Calculated properties

CoAu3AgCd3 [P4mm] (-2.4% uniaxial strain along [001], other dimensions held) was studied in DFT-PBEsol, where its total magnetic moment per atom equals 0.2 μB/atom.
Within DFT (LDA), Co5Ni4Pt [P3m1] is found to have a total magnetic moment per atom of 1.1 μB/atom.
Within DFT (LDA), Co5CuPt2 [P3m1] is found to have a total magnetic moment per atom of 1.1 μB/atom.
Within DFT-PBE, NbO8V3 [Cm] (ferromagnetic configuration) is found to have a total magnetic moment per atom of 0.3 μB/atom.